Calculated properties

DFT-r2SCAN run on tetragonal Zr-Ti-Zn compound Zr2TiZn (#123) finished: formation energy = -0.1 eV/atom
DFT-r2SCAN run on HfNiAl2 (P4/mmm) finished: formation energy = -0.5 eV/atom
r²SCAN+rVV10 run on monoclinic Rb2Ge3Br8 (#12) finished: formation energy = -1.0 eV/atom
r²SCAN+rVV10 run on monoclinic francium mercury chloride FrHg3Cl7 (#12) finished: formation energy = -1.1 eV/atom